PbZr3O8 [I-42m], (114) surface, ending in O (out of 3 O) over O, half a plane of O and 2 Zr, from the bulk band edges | DFT-HSE06 | valence band maximum below the vacuum level 8.51 eV
InSbS [C2/m, #12], (100) face, S termination above Sb, from the bulk band edges | r2SCAN+rVV10 | valence band maximum below the vacuum level 5.13 eV
U(P2S6)2 [I41/a, #88], (101) face, 2 S termination above S and P, from the bulk band edges | DFT-HSE06 | valence band maximum below the vacuum level 7.33 eV
Ga7BN8 [Cm], (021) surface, ending in N over Ga4N3, from the bulk band edges | DFT-HSE06 | valence band maximum below the vacuum level 5.56 eV
Cu2CdSiTe2S2 [C2, #5], (110) face, a half-occupied layer of Te termination above Cu, from the bulk band edges | DFT-r2SCAN | valence band maximum below the vacuum level 5.26 eV
NdSBr [P21/c, #14], (100) face, Br termination above Nd, from the bulk band edges | DFT-HSE06 (remark: 4f levels left out) | valence band maximum below the vacuum level 6.96 eV
CaReO4Cl·2H2O [Cmcm, #63], (001) face, O termination above CaReO2Cl, from the bulk band edges | DFT-HSE06 | valence band maximum below the vacuum level 8.06 eV
Ba4Hf3TiO12 [Amm2], (100) surface, ending in TiO2 over BaO, from the bulk band edges | DFT-HSE06 | valence band maximum below the vacuum level 7.10 eV
CuIrF6 [P-1], (10-1) surface, ending in half a plane of F over 2 F, CuIr, 2 F, 2 F, 2 F, CuIr, 2 F, 2 F, 2 F, CuIr, 2 F and 2 F, from the bulk band edges | DFT-r2SCAN | valence band maximum below the vacuum level 7.36 eV
C2H5CuINS [P31c, #159], (11-20) face, Cu termination above Cu and I, from the bulk band edges | DFT-HSE06 | valence band maximum below the vacuum level 6.00 eV
MgTiIrAl [F-43m, #216], (111) face, a half-occupied layer of Mg termination above Ti, from the bulk band edges | DFT-r2SCAN | valence band maximum below the vacuum level 3.77 eV
CaMg2Bi2 [P-3m1, #164], (0001) face, Mg termination above Bi, from the bulk band edges | DFT-HSE06 | valence band maximum below the vacuum level 3.71 eV